Calculated properties

When Zr2LaF11 (space group No. 72) is calculated with DFT (r2SCAN), the average partial charge on lanthanum by Bader partitioning is 2.45 e, the average partial charge on zirconium by Bader partitioning is 2.92 e and the average partial charge on fluorine by Bader partitioning is -0.75 e.
When In5ZnLa (space group No. 123) is calculated with DFT (r2SCAN), the average partial charge on lanthanum by Bader partitioning is 1.27 e, the average partial charge on zinc by Bader partitioning is -0.16 e and the average partial charge on indium by Bader partitioning is -0.22 e.
We ran DFT (r2SCAN) on alpha-Ti2Se and found that its average partial charge on titanium by Bader partitioning is 0.81 e and its average partial charge on selenium by Bader partitioning is -1.62 e.
When scheelite-type CaSeO4 is calculated with DFT (r2SCAN), the average partial charge on calcium by Bader partitioning is 1.69 e, the average partial charge on selenium by Bader partitioning is 3.02 e and the average partial charge on oxygen by Bader partitioning is -1.18 e.
We ran DFT (r2SCAN) on LaTiTaO6 (space group Pna21) and found that its average partial charge on lanthanum by Bader partitioning is 2.23 e, its average partial charge on titanium by Bader partitioning is 2.36 e, its average partial charge on tantalum by Bader partitioning is 3.01 e and its average partial charge on oxygen by Bader partitioning is -1.27 e.
When Cu5Pd4Ta (space group No. 2) is calculated with DFT (r2SCAN), the average partial charge on tantalum by Bader partitioning is 1.48 e, the average partial charge on palladium by Bader partitioning is -0.46 e and the average partial charge on copper by Bader partitioning is 0.07 e.
We ran DFT (r2SCAN) on Ga8Ni4Mg (space group No. 139) and found that its average partial charge on magnesium by Bader partitioning is 1.64 e, its average partial charge on nickel by Bader partitioning is -0.44 e and its average partial charge on gallium by Bader partitioning is 0.01 e.
When Ag7Rh (space group No. 225) is calculated with DFT (r2SCAN), the average partial charge on rhodium by Bader partitioning is -0.26 e and the average partial charge on silver by Bader partitioning is 0.04 e.
We ran DFT (r2SCAN) on RuNbLaGe2 (space group No. 119) and found that its average partial charge on lanthanum by Bader partitioning is 1.49 e, its average partial charge on niobium by Bader partitioning is 1.02 e, its average partial charge on ruthenium by Bader partitioning is -0.76 e and its average partial charge on germanium by Bader partitioning is -0.87 e.
When BaPd2P (space group I41/amd) is calculated with r2SCAN+rVV10, the average partial charge on barium by Bader partitioning is 1.41 e, the average partial charge on palladium by Bader partitioning is -0.44 e and the average partial charge on phosphorus by Bader partitioning is -0.52 e.
When La6Si2Te3Se (space group No. 12) is calculated with r2SCAN+rVV10, the average partial charge on lanthanum by Bader partitioning is 1.55 e, the average partial charge on silicon by Bader partitioning is -1.93 e, the average partial charge on tellurium by Bader partitioning is -1.34 e and the average partial charge on selenium by Bader partitioning is -1.45 e.
When Y6CN2S3 (space group No. 12) is calculated with DFT (r2SCAN), the average partial charge on yttrium by Bader partitioning is 1.84 e, the average partial charge on carbon by Bader partitioning is -2.36 e, the average partial charge on nitrogen by Bader partitioning is -2.03 e and the average partial charge on sulfur by Bader partitioning is -1.53 e.